Simulation summary

Within HSE06, In substituting for Zr (8-fold site) in Zr3GeO8 [I-42m] (1 in 6) is found to have a calculated max. energy gap near EF of 5.330 eV and a calculated energy separation between the highest filled and lowest empty states of 0.000 eV.

A neutral Mn vacancy in MnSe [R-3m] (28-atom cell) was studied in PBEsol (remark: doubtful: the moment doesn't fit the electron count, so bands are partly filled on this k-mesh), where its calculated max. energy gap near EF equals 0.201 eV and its calculated energy separation between the highest filled and lowest empty states equals 0.000 eV. When undoped MnSe (NaCl type, Fm-3m) is measured, the band gap is 2.5 eV.

Within PBEsol, Pb substituting for Al in MgZnAl4S8 [I-4m2] (1 in 8) is found to have a calculated max. energy gap near EF of 0.599 eV and a calculated energy separation between the highest filled and lowest empty states of 0.000 eV.

A neutral Zn-on-Mg antisite defect in rhombohedral MgO₂Zn [R3̄m] (biaxial ε∥ = -1.6% in (0001) ({111} in cubic indices), 28 atoms/cell) was studied in PBE, where its calculated max. energy gap near EF equals 2.214 eV and its calculated energy separation between the highest filled and lowest empty states equals 2.214 eV. In experiments on Mg0.5Zn0.5O (alloy), the band gap is 4.5 eV (film).

A neutral O interstitial in rutile GeO2 [P42/mnm] (24-atom cell) was studied in PBE+D3(BJ), where its calculated max. energy gap near EF equals 1.181 eV and its calculated energy separation between the highest filled and lowest empty states equals 1.181 eV. Experimentally, undoped GeO2 (rutile, P42/mnm) has a band gap of 4.6 eV.

monoclinic Al₂As₃In₃P₂ [Cm] was studied in HSE06@PBE, where its calculated max. energy gap near EF equals 0.916 eV and its calculated energy separation between the highest filled and lowest empty states equals 0.916 eV.

A neutral Ga self-interstitial in rhombohedral Ga₂In₂Se₃Te [R3m] (calculated in a cell of 32 atoms) was studied in r2SCAN+D3(BJ), where its calculated max. energy gap near EF equals 0.579 eV and its calculated energy separation between the highest filled and lowest empty states equals 0.000 eV.

A Si-on-Ga substitution (site 3 of 3) in rhombohedral Ga₃InP₄ [R3m] (in-plane biaxial strain of +3%, (0001) orientation (pseudocubic {111}), 1-in-12 substitution) was studied in LAK, where its calculated max. energy gap near EF equals 1.107 eV and its calculated energy separation between the highest filled and lowest empty states equals 0.000 eV.

A Si-on-Ga substitution (site 2 of 2) in rhombohedral AlGa₂InO₆ [R3] (1/8 substitution) was studied in PBE, where its calculated max. energy gap near EF equals 2.455 eV and its calculated energy separation between the highest filled and lowest empty states equals 0.000 eV.

N substituting for O (next to 2 Hf) in GeHf2O6 [C222] (16.7% N) was studied in PBE0 (remark: doubtful), where its calculated max. energy gap near EF equals 2.758 eV.

Within vdW-DF-cx, the neutral Sc vacancy (site 1 of 2) in monoclinic N₅Sc₃Y₂ [C2/m] (calculated in a cell of 30 atoms) (remark: doubtful: the moment doesn't fit the electron count, so bands are partly filled on this k-mesh) is found to have a calculated max. energy gap near EF of 0.427 eV and a calculated energy separation between the highest filled and lowest empty states of 0.000 eV.

The neutral In vacancy (site 2 of 2) in triclinic Al₂InSb₃ [P1] (calculated in a cell of 24 atoms) was studied in LDA, where its calculated max. energy gap near EF equals 0.462 eV and its calculated energy separation between the highest filled and lowest empty states equals 0.000 eV.

The neutral N vacancy (next to 3 Si) in tetragonal N₈Si₅Zr [I4̄] (calculated in a cell of 28 atoms) was studied in HSE06@PBE, where its calculated max. energy gap near EF equals 1.405 eV, its calculated energy separation between the highest filled and lowest empty states equals 1.093 eV, its net spin magnetisation per cell equals 1 Bohr magnetons and its largest on-site spin moment equals 0.191 Bohr magnetons.

Within HSE06@PBE, a neutral S-on-Se antisite defect in tetragonal SSeTe₂Zn₄ [P4̄2m] (calculated in a cell of 32 atoms) is found to have a calculated max. energy gap near EF of 1.829 eV and a calculated energy separation between the highest filled and lowest empty states of 1.829 eV.

Within PBE, a N-on-O substitution (site 3 of 3) in orthorhombic O₂Si [Ima2] (12.5% N-doped) is found to have a calculated max. energy gap near EF of 4.019 eV and a calculated energy separation between the highest filled and lowest empty states of 0.760 eV. Experiment gives undoped O2Si (amorphous) a band gap of 8.9 eV (approximate).

Within r2SCAN, a Sn-on-P substitution in cristobalite-type BO₄P [I4̄] (1/5 substitution) is found to have a calculated max. energy gap near EF of 5.045 eV and a calculated energy separation between the highest filled and lowest empty states of 0.000 eV.

Within LDA, a neutral Ga vacancy (site 3 of 5) in InGa5P2As4 [Pm] (24-atom cell) is found to have a calculated max. energy gap near EF of 0.335 eV and a calculated energy separation between the highest filled and lowest empty states of 0.000 eV.

Within HSE06@PBE, the neutral N vacancy in monoclinic BaC₂N₂S₂ [C2/c] (calculated in a cell of 28 atoms) is found to have a calculated max. energy gap near EF of 2.380 eV, a calculated energy separation between the highest filled and lowest empty states of 1.395 eV, a net spin magnetisation per cell of 1 Bohr magnetons and a largest on-site spin moment of 0.200 Bohr magnetons.

A neutral C-on-Ge antisite defect (site 1 of 2) in trigonal C₅Ge₂Si₃ [P3m1] (calculated in a cell of 40 atoms) was studied in PBEsol, where its calculated max. energy gap near EF equals 1.530 eV and its calculated energy separation between the highest filled and lowest empty states equals 1.530 eV.

Within HSE06@PBE, the neutral O vacancy (next to 2 Hf and 1 Sn) in orthorhombic HfO₄Sn [Cmmm] (calculated in a cell of 24 atoms) is found to have a calculated max. energy gap near EF of 3.264 eV and a calculated energy separation between the highest filled and lowest empty states of 3.264 eV.

As substituting for P in AlP [Imm2] (under -1% of biaxial strain in the (110) plane, 1 in 16) was studied in PBEsol, where its calculated max. energy gap near EF equals 1.226 eV and its calculated energy separation between the highest filled and lowest empty states equals 1.226 eV. Experiment gives undoped AlP (phase not stated) a band gap of 2.5 eV (rounded value).

cubic Be₄SeTe₃ [P4̄3m] was studied in r2SCAN+D4, where its calculated max. energy gap near EF equals 2.366 eV and its calculated energy separation between the highest filled and lowest empty states equals 2.366 eV.

The neutral O vacancy in tetragonal GeO₄Ti [I4₁/a] (calculated in a cell of 24 atoms) was studied in HSE06, where its calculated max. energy gap near EF equals 2.508 eV and its calculated energy separation between the highest filled and lowest empty states equals 2.508 eV.

Within HSE06, trigonal CdMgO₂ [P3m1] is found to have a calculated max. energy gap near EF of 2.182 eV and a calculated energy separation between the highest filled and lowest empty states of 2.182 eV.